Simulation summary

bare anatase-phase TiO2 (101) substrate, O atom (bonded to H and C, and to Ti of the surface; donating an H bond to O) of intact adsorbed acetylacetone (enol), coverage 0.86 per nm² by r²SCAN ΔSCF on r²SCAN+rVV10 geometries (remark: not checked against measurements) → O 1s CLS relative to the O bonded to H and C in gas-phase acetylacetone (Hacac) 0.60 eV, initial-state part of the O 1s shift (relative to O bonded to H and C in gaseous Hacac) 1.90 eV, final-state (screening) part of the O 1s shift (relative to O bonded to H and C in gaseous Hacac) -1.30 eV
In-Ga-Zn oxide (amorphous, 1:2:1 metal atomic ratio), O atom (bonded to 2 In and 1 Ga; 3.52 Å from the defect) at interstitial H (charge -1; as H on metal; nearest metals Ga at 1.6 Å, Zn at 2.6 Å, Ga at 2.8 Å, Zn at 2.9 Å and In at 3.0 Å) by r2SCAN (remark: such values missed their lab check; a learned potential made the glass; usually not the lowest form at this charge; includes a lasting rearrangement of the glass) → ¹⁷O NMR quadrupolar coupling parameter C_Q 4.91 MHz, asymmetry parameter of the nuclear quadrupole interaction 0.72
SiH3CH3* → SiH2CH3* + H* on Si-terminated CoSi2(111) with 4.0 Cp nm⁻² preadsorbed, 1.49 nm² cell by RPBE//rev-vdW-DF2 (remark: the layer has a lower arrangement that the search missed; the barrier may be too high, as the path starts above the reactants' lowest state; the saddle is mainly another motion than the bond's breaking; the reactant is unbound in this method, so this means little) → energy barrier for the surface reaction from the adsorbed initial state 1.86 eV
reaction AlH(CH3)2* → Al(CH3)2* + H* on Al-terminated Al3Ti(110) precovered with 3.6 N(CH3)2 per nm², 1.4 nm² cell by harmonic transition-state theory on rev-vdW-DF2 (remark: this method missed its lab check on clean surfaces' barriers; the layer rearranges into a higher form than its reference, and a lower one may exist; any barrier to entering the layer is left out; only an estimate, as no saddle converged) → log10(reaction probability per collision from the gas) at 300 °C, site blocking by the layer ignored 0.0
monoclinic ZrO2 (space group P21/c), Cr on Zr's site, charge -1, spin 3/2, about C1 symmetry, nucleus: Zr with 7 O at 2.05 to 2.31 Å, 3.3 Å from the atom with the most spin by DD-PBE0 on HSE06 geometries → N↑ − N↓ in the atom's Voronoi cell 0.005 electrons
clean α-Al2O3(0001), Si atom (in C2H6ClSi; bonded to 2 C and Cl, and to O of the surface) of reacted SiMe2Cl2 (split into C2H6ClSi (on O) and Cl (on Al)), coverage 0.73 per nm² by HSE06 ΔSCF on r²SCAN+rVV10 geometries (remark: not checked against measurements; other products may be lower) → core-level Si 2p3/2 binding-energy shift (relative to Si bonded to 2 C and 2 Cl in gaseous SiMe2Cl2) -1.25 eV
(101) surface of α-cristobalite SiO2 with a single-silanol density of 4.9 nm⁻², etch step (*O)3SiCl + HCl(g) + H2O(g) → (*O)2SiCl2 + *OH + H2O(g) (HCl breaking the Si-O back bond, with H2O as the proton's relay), 1.63 nm² cell by rev-vdW-DF2//r²SCAN+rVV10 (remark: r2SCAN+rVV10 missed its lab check on barriers; a higher saddle may lie on the way; a lower path may exist) → transition state energy ETS referenced to the free reactants 0.88 eV, reverse activation barrier with respect to the adsorbed final state 0.28 eV
the reaction Ru(tmm)(CO)3* + O* → Ru(CO)3* + CH2C(CH2)CH2O* on Ru(10-11), tmm: trimethylenemethane by harmonic transition-state theory on rev-vdW-DF2 (remark: this method missed its lab check on barriers; a ligand is bound by another atom than usual; only an estimate, as no saddle converged) → log10(k_rev/s⁻¹) at 300 °C, per site at unit coverages 2.6